Calculated properties

Within rev-vdW-DF2, the conversion of adsorbed CHCHCHCCHCHC and adsorbed oxygen into adsorbed CCHCHCCHCHC and adsorbed OH on Rh(211) (remark: this method missed its lab check) is found to have an activation barrier from the separately adsorbed reactants of 1.42 eV.
the reaction CHCHCC(C)O* + O* → CCHCC(C)O* + OH* on Ir(211) was studied in RPBE//rev-vdW-DF2, where its activation barrier from the separately adsorbed reactants equals 2.33 eV.
Within rev-vdW-DF2, the reaction CHCHCHCCCHO* + O* → CHCHCHCCCO* + OH* on Ru(10-11) (remark: this method missed its lab check) is found to have an activation barrier from the separately adsorbed reactants of 1.92 eV.
Within rev-vdW-DF2, the conversion of adsorbed H2O and adsorbed fluorine into adsorbed HF and adsorbed OH on W(110) (remark: this method missed its lab check; a lower minimum lies just before the saddle) is found to have an activation barrier from the separately adsorbed reactants of 0.47 eV.
Within optB88-vdW//rev-vdW-DF2, the reaction MoH2Cp2* + H* → MoHCp2* + H2* on Mo(110) precovered with 11.4 H per nm² (1.75 nm² cell) (remark: the same calculation in rev-vdW-DF2 missed its lab check on clean surfaces' barriers; an adsorbed state may be short-lived; the barrier may be far too high, as the path may not begin at the reactant's lowest pose) is found to have an activation barrier from the separately adsorbed reactants of 2.95 eV.
Within rev-vdW-DF2, the reaction Ni(EtCp)* + H* → Ni* + EtCpH* on Ni(111) (EtCpH: 1-ethylcyclopentadiene) (remark: this method missed its lab check; only an estimate, as no saddle converged) is found to have an activation barrier from the separately adsorbed reactants of 1.37 eV.
MoOCl4* + H* → MoOCl3* + HCl* on the Si-terminated (10-11) surface of hexagonal MoSi2 was studied in optB88-vdW//rev-vdW-DF2 (remark: the same calculation in rev-vdW-DF2 missed its lab check; only an estimate, as no saddle converged), where its activation barrier from the separately adsorbed reactants equals 1.87 eV.
the reaction Al(CH3)3Cl* + Cu* → Al(CH3)2Cl* + Cu(CH3)* on Cu(111) was studied in RPBE//rev-vdW-DF2 (remark: the saddle is only one stage's, and another may be higher; DFT didn't follow the whole path; the top lies below the separated reactants or products), where its activation barrier from the separately adsorbed reactants equals -0.10 eV.
the conversion of adsorbed CH3C(O)NCH and adsorbed oxygen into adsorbed CH3C(O)NC and adsorbed OH on Co(0001) was studied in r2SCAN+rVV10//rev-vdW-DF2 (remark: the same calculation in rev-vdW-DF2 missed its lab check; a lower path, on which other bonds change too, may exist), where its activation barrier from the separately adsorbed reactants equals 1.34 eV.
Al(C2H5)3* + TiI4* -> Al(C2H5)3I* + TiI3* on γ-TiAl(110) with Al termination was studied in rev-vdW-DF2 (remark: this method missed its lab check; an adsorbed state has a lower form, perhaps behind a barrier; a lower minimum lies just before the saddle; only an estimate, as no saddle converged; the top lies below the separated reactants or products), where its activation barrier from the separately adsorbed reactants equals -0.68 eV.
Within optB88-vdW//rev-vdW-DF2, the reaction Al(CH3CH(CH2)CH3)3* + Co(tmeda)Cl2* → Al(CH3CH(CH2)CH3)3Cl* + Co(tmeda)Cl* on Al/Co-terminated CoAl(110) (tmeda: tetramethylethylenediamine) (remark: the same calculation in rev-vdW-DF2 missed its lab check; only an estimate, as no saddle converged; the top lies below the separated reactants or products) is found to have an activation barrier from the separately adsorbed reactants of -0.02 eV.
Within RPBE//rev-vdW-DF2, the reaction TaNI* + H* → TaN* + HI* on N-terminated ε-TaN(10-11) (remark: only an estimate, as no saddle converged) is found to have an activation barrier from the separately adsorbed reactants of 2.94 eV.
Within rev-vdW-DF2, the reaction Al(CH3)2BrCl* + ScBr2* → Al(CH3)BrCl* + Sc(CH3)Br2* on the Al/Sc-terminated Al3Sc(111) surface (remark: this method missed its lab check; the saddle is only one stage's, and another may be higher; DFT didn't follow the whole path) is found to have an activation barrier from the separately adsorbed reactants of 1.00 eV.
the reaction NiCl2* + Si* → NiCl* + SiCl* on Ni/Si-terminated NiSi(111) was studied in optB88-vdW//rev-vdW-DF2 (remark: the same calculation in rev-vdW-DF2 missed its lab check), where its activation barrier from the separately adsorbed reactants equals 0.50 eV.
Within optB88-vdW//rev-vdW-DF2, MoOCl4* + SiH3* -> MoOCl3* + SiH3Cl* on Si-terminated Mo5Si3 (110) (remark: the same calculation in rev-vdW-DF2 missed its lab check; further bonds break past the saddle) is found to have an activation barrier from the separately adsorbed reactants of 1.55 eV.
the reaction of adsorbed Ti(CH3)2 with adsorbed H to form adsorbed Ti(CH3) and adsorbed CH4 on the Al-terminated (110) facet of Al3Ti was studied in r2SCAN+rVV10//rev-vdW-DF2 (remark: the same calculation in rev-vdW-DF2 missed its lab check; the saddle is only one stage's, and another may be higher; a lower minimum lies just before the saddle; DFT didn't follow the whole path), where its activation barrier from the separately adsorbed reactants equals 0.83 eV.
Within RPBE//rev-vdW-DF2, the reaction MoF2* + H* → MoF* + HF* on Mo/N-terminated β-Mo2N(001) is found to have an activation barrier from the separately adsorbed reactants of 1.65 eV.
the reaction Ir(acac)(CO)2* + H* → Ir(CO)2* + Hacac* on Si-terminated IrSi(011) (axes b < a < c) (Hacac: acetylacetone (enol), acac: acetylacetonate) was studied in RPBE//rev-vdW-DF2 (remark: only an estimate, as no saddle converged), where its activation barrier from the separately adsorbed reactants equals 0.99 eV.
the reaction of adsorbed Si3H8 with adsorbed I to form adsorbed SiH3SiH2SiH2 and adsorbed HI on the Si-terminated (10-12) facet of TaSi2 was studied in RPBE//rev-vdW-DF2 (remark: the surface itself rearranges; only an estimate, as no saddle converged), where its activation barrier from the separately adsorbed reactants equals 1.18 eV.
TaI5* + AlCl2* -> TaI4* + AlCl2I* on Al-terminated Al3Ta (110) was studied in RPBE//rev-vdW-DF2 (remark: a lower minimum lies just before the saddle), where its activation barrier from the separately adsorbed reactants equals 0.09 eV.
Within r2SCAN+rVV10//rev-vdW-DF2, the reaction Ru(acac)* + H* → Ru* + Hacac* on Ru/Si-terminated CsCl-type RuSi(110) (Hacac: acetylacetone (enol), acac: acetylacetonate) (remark: the same calculation in rev-vdW-DF2 missed its lab check; only an estimate, as no saddle converged) is found to have an activation barrier from the separately adsorbed reactants of 1.54 eV.
Within RPBE//rev-vdW-DF2, the elementary step WF2(ads) + H(ads) → WF(ads) + HF(ads) on tetragonal WSi2(112) with Si termination (remark: the saddle is only one stage's, and another may be higher; DFT didn't follow the whole path) is found to have an activation barrier from the separately adsorbed reactants of 1.28 eV.
Within rev-vdW-DF2, the reaction NH3* + F* → NH2* + HF* on Co/Si-terminated CoSi(100) (remark: this method missed its lab check) is found to have an activation barrier from the separately adsorbed reactants of 1.31 eV.
the reaction Ti(N(CH3)2)2CpN* + H* → Ti(N(CH3)2)CpN* + HN(CH3)2* on N/Ti-terminated TiN(100) was studied in rev-vdW-DF2 (remark: this method missed its lab check), where its activation barrier from the separately adsorbed reactants equals 0.88 eV.